Computed values

- monoclinic AlNi7 [P2/m]: BEEF-vdW average volume per atom 11.3 A^3/atom
- orthorhombic La2WO6 [Pmn2_1], -2.25% biaxial strain in the (001) plane, other dimensions held: optB88-vdW me* 1.78 m_0